First-principles data

O_i near the a-Al2O3/a-InGa3Zn2O8 interface, 0.9 Å into the amorphous InGa3Zn2O8 from interface 2, bonded to 1 Al + 1 Ga + 1 O at charge +2, bonded to 1 Ga + 1 In + 1 Zn at charge -2 by TASK (remark: one site in one model; one charge is only metastable; the glass itself may hold the carrier; the defect moves or rebonds away from this site; the same calculation in HSE06 missed its lab check) → (+2/+1) charge transition level above the a-InGa3Zn2O8 VBM -0.52 eV, (+1/0) charge transition level above the a-InGa3Zn2O8 VBM -0.06 eV
low quartz (silicon dioxide), Ga–Li defect pair (Ga_Si–Li_i), lowest-energy configuration for each charge state by HSE06 (remark: the supercell may bias an open shell's anisotropy; not checked against measurements) → change in defect formation energy at -1.5% volumetric strain under hydrostatic deformation, charge state +1, Fermi level at the VBM 40 meV, change in defect formation energy at +1.5% volumetric strain under hydrostatic deformation, charge state +1, Fermi level at the VBM -34 meV, E_form(ε_biax = -2%) − E_form(ε_biax = 0), (001) plane, q = +1, EF = EV 116 meV, E_form(ε_biax = +2%) − E_form(ε_biax = 0), (001) plane, q = +1, EF = EV -106 meV, ΔE_form (-1% strain, uniaxial stress ∥ [100], q = +1, EF at VBM, most stable orientation) 8 meV, ΔE_form (+1% strain, uniaxial stress ∥ [100], q = +1, EF at VBM, most stable orientation) -32 meV
first transition state in the aqueous cleavage of the Si-Si bond of SiH(OH)2-SiH3 (a cluster model of silicon) by HF2⁻ with NH4⁺, 3 further explicit waters, etchant at 1 mol/L, its parts already together, associative path; at this point: Si-F forms by B3LYP-D4/C-PCM → Si–Si distance to the leaving group 2.339 Å, imaginary frequency magnitude 71 1/cm, internuclear distance of the nascent Si–F bond 2.241 Å, angle between the forming bond and the leaving-group bond 78 °
amorphous Ga-Zn oxide (Ga:Zn = 5:1), Ga atom (bonded to 5 O; 3.74 Å from the defect) at interstitial H (charge +1; as a hydroxyl; nearest metals Ga at 2.5 Å, Ga at 2.5 Å, Ga at 2.8 Å, Zn at 3.1 Å and Zn at 3.3 Å) by r2SCAN (remark: not checked against measurements; a learned potential made the glass; without the cell's charged background, about 0.2 eV higher per unit of positive charge; with the core hole its sign may differ) → Ga 1s binding energy shift in the initial-state approximation, relative to the Ga mean in the pristine film 0.47 eV, initial-state Ga 1s core-level shift (CLS) from the same atom's binding energy in the pristine structure 0.09 eV